formula; space group; theory; result
AsCl5; P-43m; r2SCAN+D4; ΔE_f -0.60 eV/atom
CsMnTe2; I-4m2; the learned potential PET-OMATPES, at its own relaxed structure and not DFT's; "equilibrium volume predicted by a machine-learned interatomic potential 38.14 Å³/atom; MLIP formation energy of the MLIP-relaxed structure -0.826 eV/atom; ML-potential energy above competing phases at the potential's own optimised structure 103 meV per atom"